First-principles data

Formula; Space group; Method; Remark; Result
TaVIn; Imma; MACE-MPA-0 (machine-learned potential); -; "modulus of rigidity (Hill average) 76.03 GPa; isotropic Young's modulus in the Voigt–Reuss–Hill (VRH) scheme 194.9 GPa; Poisson's ratio (Hill) 0.282; longitudinal wave speed cL in a polycrystal 4.795 km s⁻¹; polycrystalline shear wave velocity 2.643 km s⁻¹; θD from the mean sound velocity 336.9 K"
Ge1 Mn2 Te4; I-42m, No. 121; SevenNet-l3i5 (machine-learned potential); doubtful: it relaxed to a cell whose proportions differ from the given one's by over 8%; "modulus of rigidity (Hill average) 8.38 GPa; isotropic Young's modulus in the Voigt–Reuss–Hill (VRH) scheme 22.12 GPa; Poisson's ratio (Hill) 0.320; longitudinal wave speed cL in a polycrystal 2.539 km s⁻¹; polycrystalline shear wave velocity 1.307 km s⁻¹; θD from the mean sound velocity 135.2 K"
Bi1 Mg4 N6 Sb1; Cm, No. 8; PET-MAD-S 1.6 (machine-learned potential); -; "modulus of rigidity (Hill average) 60.51 GPa; isotropic Young's modulus in the Voigt–Reuss–Hill (VRH) scheme 154.2 GPa; maximum zone-centre vibrational frequency of the computational cell 724.8 1/cm; Poisson's ratio (Hill) 0.274; longitudinal wave speed cL in a polycrystal 6.212 km s⁻¹; polycrystalline shear wave velocity 3.466 km s⁻¹"
Cu1 In4 Ni3; Im-3m, No. 229; MACE-MPA-0 (machine-learned potential); -; "modulus of rigidity (Hill average) 27.02 GPa; isotropic Young's modulus in the Voigt–Reuss–Hill (VRH) scheme 74.78 GPa; elastic stiffness c11 123.7 GPa; elastic stiffness c12 99.10 GPa; elastic stiffness c44 45.43 GPa; Poisson's ratio (Hill) 0.384"
As1 Ge3 P2; C2/m, No. 12; DFT-PBEsol; -; "modulus of rigidity (Hill average) 36.47 GPa; isotropic Young's modulus in the Voigt–Reuss–Hill (VRH) scheme 89.65 GPa; Poisson's ratio (Hill) 0.229; longitudinal wave speed cL in a polycrystal 4.634 km s⁻¹; polycrystalline shear wave velocity 2.747 km s⁻¹; θD from the mean sound velocity 331.9 K"
ordered GeTe0.25Se1.75; P3m1, No. 156; DFT-PBEsol; -; "modulus of rigidity (Hill average) 11.84 GPa; isotropic Young's modulus in the Voigt–Reuss–Hill (VRH) scheme 31.29 GPa; maximum zone-centre vibrational frequency of the computational cell 254.9 1/cm; Poisson's ratio (Hill) 0.321; longitudinal wave speed cL in a polycrystal 2.794 km s⁻¹; polycrystalline shear wave velocity 1.433 km s⁻¹"
LiGaS2; P-4m2; DFT-PBEsol; -; "modulus of rigidity (Hill average) 21.85 GPa; isotropic Young's modulus in the Voigt–Reuss–Hill (VRH) scheme 57.31 GPa; elastic stiffness c11 112.6 GPa; elastic stiffness c12 14.76 GPa; elastic stiffness c13 34.53 GPa"
N2 Sb1 Sc4 Te1; P-6m2, No. 187; SevenNet-0 (machine-learned potential); -; "modulus of rigidity (Hill average) 47.53 GPa; isotropic Young's modulus in the Voigt–Reuss–Hill (VRH) scheme 124.2 GPa; elastic stiffness c11 171.1 GPa; elastic stiffness c12 87.14 GPa; elastic stiffness c13 71.00 GPa; elastic stiffness c33 166.8 GPa"
TiSiO4; F-43m; DFT-PBEsol; -; "modulus of rigidity (Hill average) 25.66 GPa; isotropic Young's modulus in the Voigt–Reuss–Hill (VRH) scheme 71.69 GPa; elastic stiffness c11 138.6 GPa; elastic stiffness c12 104.6 GPa; elastic stiffness c44 33.86 GPa"
Ga2 O6 Zn3; R3m, No. 160; PET-OMat-S (machine-learned potential); -; "modulus of rigidity (Hill average) 49.42 GPa; isotropic Young's modulus in the Voigt–Reuss–Hill (VRH) scheme 133.6 GPa; elastic stiffness c11 217.4 GPa; elastic stiffness c12 136.2 GPa; elastic stiffness c13 96.23 GPa; elastic stiffness c33 257.4 GPa"
ordered Mg0.5Cd0.5Te; I-42d, No. 122; PET-OMAD-S (machine-learned potential); -; "modulus of rigidity (Hill average) 10.98 GPa; isotropic Young's modulus in the Voigt–Reuss–Hill (VRH) scheme 30.02 GPa; elastic stiffness c11 45.94 GPa; elastic stiffness c12 33.28 GPa; elastic stiffness c13 33.54 GPa; elastic stiffness c33 46.61 GPa"
As2 Co1; P21/c, No. 14; PET-OMAD-S (machine-learned potential); -; "modulus of rigidity (Hill average) 81.13 GPa; isotropic Young's modulus in the Voigt–Reuss–Hill (VRH) scheme 202.8 GPa; Poisson's ratio (Hill) 0.250; longitudinal wave speed cL in a polycrystal 5.639 km s⁻¹; polycrystalline shear wave velocity 3.257 km s⁻¹; θD from the mean sound velocity 435.4 K"
ordered CdSe0.2Te0.8; I-4, No. 82; Stillinger-Weber (force field); -; "modulus of rigidity (Hill average) 21.65 GPa; isotropic Young's modulus in the Voigt–Reuss–Hill (VRH) scheme 55.91 GPa; elastic stiffness c11 70.32 GPa; elastic stiffness c12 30.17 GPa; elastic stiffness c13 33.25 GPa; elastic stiffness c33 67.42 GPa"
LaPd2As2; Fmmm; PET-OMAD-S (machine-learned potential); -; "modulus of rigidity (Hill average) 32.33 GPa; isotropic Young's modulus in the Voigt–Reuss–Hill (VRH) scheme 88.17 GPa; maximum zone-centre vibrational frequency of the computational cell 238.1 1/cm; Poisson's ratio (Hill) 0.363; longitudinal wave speed cL in a polycrystal 4.155 km s⁻¹; polycrystalline shear wave velocity 1.924 km s⁻¹"
Ag2 Al1 Se6 Sr2 Y1; Cm, No. 8; DFT-r2SCAN; -; "modulus of rigidity (Hill average) 25.58 GPa; isotropic Young's modulus in the Voigt–Reuss–Hill (VRH) scheme 66.53 GPa; Poisson's ratio (Hill) 0.300; longitudinal wave speed cL in a polycrystal 4.040 km s⁻¹; polycrystalline shear wave velocity 2.159 km s⁻¹"
ordered Cd0.2Hg0.4Zn0.4Se; I-4m2, No. 119; Stillinger-Weber (force field); -; "modulus of rigidity (Hill average) 24.21 GPa; isotropic Young's modulus in the Voigt–Reuss–Hill (VRH) scheme 63.67 GPa; elastic stiffness c11 98.62 GPa; elastic stiffness c12 33.86 GPa; elastic stiffness c13 42.84 GPa; elastic stiffness c33 80.92 GPa"